First-principles data

compound & space group & case & method & remark & average DOS within approximately ±0.4 eV of the Fermi level [states/eV per atom] \\
\hline
Be4B & P4/nmm, #129 & zinc substituting for beryllium (11-fold site), dopant: Zn, 2.5% & r²SCAN+D4 & - & 0.082 \\
Ta2WSe4Te2 & P3m1 & S substituting for Te (site 1 of 2), 1 in 8 & rVV10 & doubtful: the cells may differ in a second way, such as a distortion that only some of them made, so their differences needn't come from the stated change & 0.559 \\
Sr2Au4CuSi3 & P-4m2, #115 & - & BLYP & - & 0.350 \\
MgYCu4 & F-43m, #216 & - & PBEsol & - & 0.457 \\